DFT results

Calculations on an O vacancy with added NH near the interface of amorphous HfO2 on amorphous SiO2 (1.2 Å into the amorphous HfO2 from interface 1) with DFT-HSE06 (remark: one site in one model; the passivant doesn't stay bonded at the defect; its depth differs with its charge; this method missed its lab check) yield an a_iso (14N, atom with the most spin, q = +5) of 12.8 MHz. With DFT-HSE06, we obtain for oxygen-vacancy–nitrogen complex near the amorphous SiO2/amorphous InGaZnO4 interface (model no. 2) (1.2 angstroms inside the InGaZnO4 (amorphous) from interface 1) (remark: one site in one model; the defect moves or rebonds away from this site; its depth differs with its charge; this method missed its lab check) an a_iso (14N, atom with the most spin, q = +4) of 41.9 MHz. Calculations on N on O's site near the interface of Al2SiO5 on GaN(0001) (0.8 Å into the amorphous Al2SiO5 from interface 1, the Ga face, (0001), of GaN against Al2SiO5, at a site bonded to 2 Al + 1 Ga) with DFT-HSE06 (remark: one site in one model; this method missed its lab check) yield an a_iso (14N, atom with the most spin, q = +3) of 24.9 MHz. Calculations on a Ga vacancy near the interface of SiO2 on the polar faces of GaN (1.2 Å into the GaN from interface 2, the N face, (000-1), of GaN against SiO2, at a site bonded to 4 N) with DFT-HSE06 (remark: one site in one model; this method missed its lab check) yield an a_iso (14N, atom with the most spin, q = +2) of 22.8 MHz. With DFT-HSE06, we obtain for an O vacancy with 2 N in place of 2 O beside it near the interface of Al2O3 on Al0.25Ga0.75N(0001) (0.8 Å into amorphous Al2O3 from interface 1 (Ga face, (0001), of Al0.25Ga0.75N)) (remark: one site in one model; this method missed its lab check) an a_iso (14N, atom with the most spin, q = +3) of 21.2 MHz. Calculations on a Ga vacancy with added 3 H near the interface of Al2O3 on GaN(0001) (0.8 Å into the GaN from interface 1, the Ga face, (0001), of GaN against Al2O3) with DFT-HSE06 (remark: one site in one model; the defect moves or rebonds away from this site; this method missed its lab check) yield an a_iso (14N, atom with the most spin, q = +3) of 32.6 MHz. Calculations on a vacant Al site near the interface of SiO2 on both polar faces of Al0.25Ga0.75N (0.6 Å into the Al0.25Ga0.75N from interface 1, the metal face, (0001), of Al0.25Ga0.75N against SiO2, at a site bonded to 3 N + 1 O) with DFT-HSE06 (remark: one site in one model; this method missed its lab check) yield an a_iso (14N, atom with the most spin, q = -1) of 16.2 MHz.